Calculated properties

According to PBEsol, In4CuMn3 (I4/mmm, #139) (remark: not the ground state) has a ρ_calc of 8.648 g/cc, a mean nearest-neighbor separation of 2.812 Å, a length of lattice vector a of 5.946 Å, a lattice parameter c of 7.468 Å, a mean Mn–neighbor distance (12 nearest neighbors) of 2.865 Å and a mean Cu–neighbor distance (12 nearest neighbors) of 2.865 Å. According to r2SCAN, Hf2TiCu3Ga3 (Amm2) has a ρ_calc of 9.682 g/cc, a mean nearest-neighbor separation of 2.527 Å, a length of lattice vector a of 3.879 Å, a b-axis lattice constant of 11.05 Å, a lattice parameter c of 6.438 Å and a mean Hf–neighbor distance (15 nearest neighbors) of 2.995 Å. According to HSE06, SrCa3SiGe (Pm) has a ρ_calc of 2.907 g/cc, a mean nearest-neighbor separation of 3.070 Å, a length of lattice vector a of 7.922 Å, a b-axis lattice constant of 4.893 Å, a lattice parameter c of 9.096 Å and a cell angle beta (conventional cell) of 90.00 deg. At the r2SCAN level, Rh3Cu2Ag2 (Cmcm) shows a ρ_calc of 10.86 g/cc, a mean nearest-neighbor separation of 2.660 Å, a length of lattice vector a of 3.833 Å, a b-axis lattice constant of 27.56 Å, a lattice parameter c of 3.771 Å and a mean Cu–neighbor distance (12 nearest neighbors) of 2.741 Å. At the r2SCAN level, NbMoAs3 (Cm) shows a ρ_calc of 7.532 g/cc, a mean nearest-neighbor separation of 2.537 Å, a length of lattice vector a of 13.50 Å, a b-axis lattice constant of 3.349 Å, a lattice parameter c of 9.806 Å and a cell angle beta (conventional cell) of 124.6 deg. At the r²SCAN+D3(BJ) level, PbGaAlBr6 (R3, #146) shows a ρ_calc of 4.318 g/cc, a mean nearest-neighbor separation of 2.449 Å, a length of lattice vector a of 6.847 Å, a lattice parameter c of 22.26 Å, a mean Ga–neighbor distance (4 nearest neighbors) of 2.441 Å and a mean Al–neighbor distance (4 nearest neighbors) of 2.352 Å. According to r²SCAN+D3(BJ), MoZrHfS6 (P312, #149) has a ρ_calc of 5.029 g/cc, a mean nearest-neighbor separation of 2.466 Å, a length of lattice vector a of 6.053 Å, a lattice parameter c of 5.807 Å, a mean Zr–neighbor distance (6 nearest neighbors) of 2.548 Å and a mean Mo–neighbor distance (6 nearest neighbors) of 2.447 Å. At the HSE06+D3 level, Sb4Te3SeBr4 (P3m1, #156) shows a ρ_calc of 5.374 g/cc, a mean nearest-neighbor separation of 2.891 Å, a length of lattice vector a of 8.269 Å, a lattice parameter c of 6.619 Å, a mean Te–neighbor distance (3 nearest neighbors) of 2.946 Å and a mean Se–neighbor distance (3 nearest neighbors) of 2.764 Å. According to HSE06, TiZrGe2O8 (I-4, #82) has a ρ_calc of 5.778 g/cc, a mean nearest-neighbor separation of 1.817 Å, a length of lattice vector a of 4.770 Å, a lattice parameter c of 10.42 Å, a mean Zr–neighbor distance (8 nearest neighbors) of 2.187 Å and a mean Ti–neighbor distance (8 nearest neighbors) of 2.113 Å. At the r2SCAN level, Zn4AuIn3Ni8 (Immm, #71) shows a ρ_calc of 9.945 g/cc, a mean nearest-neighbor separation of 2.597 Å, a length of lattice vector a of 5.584 Å, a b-axis lattice constant of 6.828 Å, a lattice parameter c of 11.15 Å and a mean Au–neighbor distance (12 nearest neighbors) of 2.664 Å. According to r2SCAN, WRe4Ta2 (C2/m, #12) has a ρ_calc of 19.46 g/cc, a mean nearest-neighbor separation of 2.710 Å, a length of lattice vector a of 9.514 Å, a b-axis lattice constant of 4.435 Å, a lattice parameter c of 5.249 Å and a cell angle beta (conventional cell) of 96.01 deg. At the r2SCAN level, BiTl2LaSe4 (P2/m, #10) shows a ρ_calc of 7.110 g/cc, a mean nearest-neighbor separation of 3.070 Å, a length of lattice vector a of 7.520 Å, a b-axis lattice constant of 4.348 Å, a lattice parameter c of 8.065 Å and a cell angle beta (conventional cell) of 108.2 deg. According to r2SCAN, BiIn2Se2S2 (Imma, #74) has a ρ_calc of 5.665 g/cc, a mean nearest-neighbor separation of 2.676 Å, a length of lattice vector a of 8.164 Å, a b-axis lattice constant of 8.250 Å, a lattice parameter c of 11.50 Å and a mean S–neighbor distance (4 nearest neighbors) of 2.725 Å. According to r²SCAN+D3(BJ), W3SeS4Te (Cm, #8) has a ρ_calc of 8.256 g/cc, a mean nearest-neighbor separation of 2.448 Å, a length of lattice vector a of 13.15 Å, a b-axis lattice constant of 3.252 Å, a lattice parameter c of 10.02 Å and a cell angle beta (conventional cell) of 123.7 deg. According to r2SCAN, CuCo3Mg2O6 (Pm, #6) (remark: not the ground state) has a ρ_calc of 5.602 g/cc, a mean nearest-neighbor separation of 2.039 Å, a length of lattice vector a of 3.014 Å, a b-axis lattice constant of 4.174 Å, a lattice parameter c of 9.079 Å and a cell angle beta (conventional cell) of 92.69 deg. At the r2SCAN level, Mo5CrGe2 (P-4m2, #115) shows a ρ_calc of 9.642 g/cc, a mean nearest-neighbor separation of 2.496 Å, a length of lattice vector a of 4.911 Å, a lattice parameter c of 4.835 Å, a mean Cr–neighbor distance (14 nearest neighbors) of 2.837 Å and a mean Mo–neighbor distance (14 nearest neighbors) of 2.839 Å. At the r2SCAN level, Rb10CuAuO4Te2 (I4/mmm) shows a ρ_calc of 3.950 g/cc, a mean nearest-neighbor separation of 2.623 Å, a length of lattice vector a of 8.017 Å, a lattice parameter c of 18.76 Å, a mean Cu–neighbor distance (2 nearest neighbors) of 1.797 Å and a mean Au–neighbor distance (2 nearest neighbors) of 2.006 Å. At the r2SCAN level, Al2Zr2Sc4SiC (I4/mmm, #139) shows a ρ_calc of 3.609 g/cc, a mean nearest-neighbor separation of 2.468 Å, a length of lattice vector a of 6.636 Å, a lattice parameter c of 9.536 Å, a mean C–neighbor distance (6 nearest neighbors) of 2.224 Å and a mean Si–neighbor distance (6 nearest neighbors) of 2.493 Å. At the PBEsol level, Mg3ZnS3Te (Pm) shows a ρ_calc of 3.143 g/cc, a mean nearest-neighbor separation of 2.423 Å, a length of lattice vector a of 6.566 Å, a b-axis lattice constant of 4.121 Å, a lattice parameter c of 7.069 Å and a cell angle beta (conventional cell) of 90.61 deg. At the rev-vdW-DF2 level, CrTeSe4 (P2/m, #10) shows a ρ_calc of 5.877 g/cc, a mean nearest-neighbor separation of 2.560 Å, a mean Te–neighbor distance (6 nearest neighbors) of 2.783 Å and a mean Cr–neighbor distance (6 nearest neighbors) of 2.524 Å. At the PBEsol level, KO3I (P21/m, #11) shows a ρ_calc of 3.764 g/cc, a length of lattice vector a of 4.306 Å, a b-axis lattice constant of 6.375 Å and a cell angle beta (conventional cell) of 106.9 deg. When it is measured, the density is 3.89 g/cm³ (monoclinic). According to r2SCAN, BaSrNiPtPb6 (Amm2) has a ρ_calc of 9.961 g/cc, a mean nearest-neighbor separation of 2.842 Å, a length of lattice vector a of 7.127 Å, a b-axis lattice constant of 7.139 Å, a lattice parameter c of 11.28 Å and a mean Pt–neighbor distance (5 nearest neighbors) of 2.762 Å. At the HSE06 level, Ga6As4PSb (P1, #1) shows a ρ_calc of 5.099 g/cc, a mean nearest-neighbor separation of 2.438 Å, a length of lattice vector a of 6.999 Å, a b-axis lattice constant of 7.002 Å, a lattice parameter c of 7.072 Å and a mean P–neighbor distance (4 nearest neighbors) of 2.404 Å. At the PBEsol level, Au3Na2KAsP (R3m, #160) shows a ρ_calc of 7.041 g/cc, a mean nearest-neighbor separation of 2.696 Å, a length of lattice vector a of 5.776 Å, a lattice parameter c of 19.15 Å, a mean As–neighbor distance (3 nearest neighbors) of 2.530 Å and a mean P–neighbor distance (3 nearest neighbors) of 2.398 Å.